First-principles data

Formula  Case  Theory  Remark  CQ(⁴⁵Sc) [MHz]
baddeleyite-type hafnium(IV) oxide  Sc at the Hf position neighboring Ta at the Hf position, charge -1, spin 1/2, about C1 symmetry, nucleus: Sc with 7 O at 2.06 to 2.34 Å, part of the defect, 3.25 Å from the atom with the most spin  DD-PBE0 on HSE06 geometries  not checked against measurements  -8.40